Simulation summary

AgZnSn in P63mc / DFT (LDA) / mean density of states in a window of roughly ±0.2 eV centred on E_F 0.473 states/eV per atom